IrNiCuAl intermetallic, film, in (110) orientation,, around 8 angstroms thick, outermost aluminum swapped out for platinum / vdW-DF-C09 / computed energy gap 0.0 eV
Ag₂Cu₃ intermetallic (R3̄m, No. 166) / EAM (force field) / wavenumber of the lowest-lying optical phonon at the Brillouin zone centre (negative if imaginary) 51.87 cm-1